| compound | symmetry | system | functional | remark | result | lab value |
|---|---|---|---|---|---|---|
| hydroxylated wurtzite ZnO(0001) surface with 5.6 OH per nm² in bridge sites | - | surface O atom (bonded to H and Zn, and to Al of the adsorbate; 0.7 Å above the adsorbate-free surface's top heavy atom) beside the adsorbed product of the step O-H* + AlCl3 → O-AlCl2* + HCl, coverage 0.92 × 10¹⁴ cm⁻² | r²SCAN ΔSCF on r²SCAN+rVV10 geometries | its lab check passed, but had no case like this; the slab has an unscreened polarization field; the slab's own field lowers the top's lines by roughly 0.2 eV against the substrate's; the product may have lower forms | core-level O 1s binding energy (from the vacuum level of the adsorbate-free surface, calibrated to one measured line) 535.76 eV; core-level O 1s binding-energy shift (relative to the substrate's own line) 2.48 eV; initial-state part of the O 1s shift (relative to the substrate's own line) 0.84 eV | - |
| single Ir atom on free-standing graphene with a six-atom vacancy (one ring removed) whose 6 edge atoms are each terminated by one H | - | - | r²SCAN+rVV10 | this method missed its lab check; a lower state that displaces an atom of the sheet isn't counted | binding energy (at its deepest site, against the free atom, positive if bound) 2.04 eV; energy relative to bulk Ir (at its deepest site) 5.55 eV; energy relative to an adatom on the pristine sheet (at its deepest site) -0.85 eV | - |
| a shorted capacitor of polar (Pca21) ZrO2 (001) between Ta-ended TaC(111) electrodes | - | 8 cation planes thick, rock-salt TaC strained to fit the film, abrupt single-domain model, polarization counted from cubic fluorite | LDA on r²SCAN+rVV10 geometries | the same calculation in r2SCAN+rVV10 missed its lab check; includes any change in the interface's bonding | change in the electron barrier on polarization switching (pointing away from the electrode minus toward it) -0.52 eV | - |
| Si(110), with one H on each top Si atom | - | etch step (*Si)(*SiH)2Si(OH) + H2O(g) → (*SiH)2Si(OH)2 + *SiH (H2O breaking the Si-Si back bond), 1.25 nm² cell | HSE06-D3(BJ)//r²SCAN+rVV10 with a ωB97M-V cluster correction | not checked against measurements | adsorption energy before reaction (negative if bound) -0.34 eV; reaction energy (from the separated reactants to the product) -0.54 eV | - |
| IrO2 | P42/mnm, #136 | rutile prototype, Strukturbericht C4 | r2SCAN | - | lattice constant a 4.488 Å; lattice constant c 3.161 Å | a = 4.49, c = 3.14 Å (rutile) |
| polar orthorhombic (Pca21) ZrO2 with Gd on 12.5% of the cation sites and compensating vacancies on 3.12% of the O sites | - | stress-free, one quasi-random Zr28Gd4O62 cell, single domain, axis 1 the long one and 3 along the polarization as counted from fluorite | HSE06 | not checked against measurements; a more distorted form of the stress-free polar phase is lower | elastic constant C11 318 GPa; elastic constant C22 366 GPa; elastic constant C33 380 GPa; elastic constant C23 132 GPa; elastic constant C13 106 GPa; elastic constant C12 129 GPa | - |
| native oxide of Co metal (wurtzite CoO(0001) model, 5.7 bridging OH groups per nm²) | - | reaction C5H7O2* + H* → Hacac at a full inhibitor layer of acetylacetone (enol) (bound by Hacac + OH* → C5H7O2* + H2O; 2.8 per nm²), 1.40 nm² of surface per supercell | r²SCAN+rVV10 | this method missed its lab check on layers' densities and losses | activation barrier 1.91 eV; reaction energy (to the adsorbed products) 1.57 eV; reaction energy (to the separated products) 2.94 eV; desorption energy of the gaseous product 1.37 eV | - |
| aqueous C5H9NO2 | - | singlet, protonated at amine N; ligand, in any protonation state: L-prolinate | ωB97M-V/SMD//B3LYP-D4 with no outer waters | - | HOMO energy -9.943 eV; LUMO energy (may be a diffuse state) 1.042 eV; continuum solvation energy -148.9 kJ/mol; dipole moment 14.95 D | - |
| a single Mo adatom on bare TaC(100) | - | - | rev-vdW-DF2 | the same calculation in r2SCAN+rVV10 missed its lab check on barriers | hopping diffusion barrier in the easiest direction 0.165 eV | - |
| abstraction WCl5(g) + CH3(g) → WCl4(g) + CH3Cl(g) | - | - | CCSD(T)//ωB97X-D3(BJ) | the same calculation in ωB97M-V missed its lab check on transition metals' reaction enthalpies; strong spin-orbit coupling is left out | reaction enthalpy at 298 K -87.2 kJ/mol | - |
| gas-phase electron-impact dissociative ionization SO2F + e⁻ → F⁺ + SO2 + 2e⁻ | - | - | B2GP-PLYP-D3(BJ)//ωB97X-D3(BJ) | not checked against measurements | thermochemical threshold energy at 0 K 19.09 eV | - |
| gas-phase reaction WCl6 → WCl5 + Cl | - | - | ωB97M(2)//PBE0-D3(BJ) | spin-orbit coupling is treated only roughly | reaction enthalpy at 298 K 205.3 kJ/mol | - |
| low-density a-InGaZnO4 (ρ = 5.53 g/cm³) | - | O atom (bonded to 1 Ga and 2 Zn at 1.82 to 1.93 Å), undefected host, quenched structure no. 6 | r2SCAN | such values missed their lab check; a learned potential made the glass | quadrupole coupling C_Q of ¹⁷O 4.63 MHz; field-gradient asymmetry η 0.29 | - |
| SrF2 surface with (111) orientation | - | reaction SrH* + F* → Sr vacancy + SrHF(g) at a top Sr atom (originally bonded to 7 F), periodic surface cell, 1.29 nm² in area | RPBE//r²SCAN+rVV10 | not checked against measurements | desorption energy of the etch product 4.89 eV | - |
| a single Rh adatom at a B step (with a triangular microfacet), with Sn in every second site of its edge, of Rh(111) | - | - | RPBE | the same calculation in r2SCAN+rVV10 missed its lab check on metal adatoms; the adatom is metastable, as it's lower once it enters or rearranges the surface; the added element's arrangement is assumed | adsorption energy at the step's foot, from the free atom (negative if bound) -4.353 eV | - |
| Si at a Σ3(110) twist GB in bcc Mo | - | A = 0.84 nm² per solute | RPBE | only its sign in r2SCAN was checked against measurements | Rice-Wang change in the work of separation per solute atom (negative if embrittling) (solute at its most stable site on either fracture surface) -0.94 eV | - |